Simulation summary

[PBE0-D3(BJ)] gas-phase reaction Fe(dmamp)3 → Fe(dmamp)2 + dmamp, dmamp: 1-dimethylamino-2-methyl-2-propoxo: initial-state Fe-O bond length for the ligand that is lost = 1.828 Å, initial-state Fe-N bond length for the ligand that is lost = 4.315 Å, cumulative Wiberg-Mayer bond order of the leaving ligand to the remaining fragment = 0.63, inverse compliance constant of the breaking bond = 279 N/m, Q_Bader(L), L = leaving ligand, reactant geometry = -0.63 e, vertical bond dissociation energy, electronic energy only = 346 kJ mol⁻¹